{"formula": "(CH₃)₂NNH₂* → N(CH₃)₂* + NH₂* on Mo(110) precovered with 5.3 Br atoms/nm²", "case": "1.12 nm² cell", "xc": "harmonic transition-state theory on rev-vdW-DF2", "remark": "this method missed its lab check on clean surfaces' barriers; the layer rearranges into a higher form than its reference, and a lower one may exist; may be too fast, as any rise to the separated fragments isn't counted", "log10 of the forward rate constant in s⁻¹ (200 °C)": 9.1, "log10 of the forward rate constant in s⁻¹ (300 °C)": 9.9, "log10 of the forward rate constant in s⁻¹ (400 °C)": 10.4}
{"formula": "the reaction N2H4* → 2 NH2* on Ir(211) precovered with 12.8 F per nm²", "case": "1.09 nm² cell", "xc": "harmonic transition-state theory on r²SCAN+rVV10//rev-vdW-DF2", "remark": "the same calculation in rev-vdW-DF2 missed its lab check on clean surfaces' barriers; the layer rearranges into a higher form than its reference, and a lower one may exist", "log10 of the forward rate constant in s⁻¹ (200 °C)": -1.6, "log10 of the forward rate constant in s⁻¹ (300 °C)": 1.1, "log10 of the forward rate constant in s⁻¹ (400 °C)": 3.0, "log10 of the backward rate constant in s⁻¹ (300 °C, per site at unit coverages)": -3.6}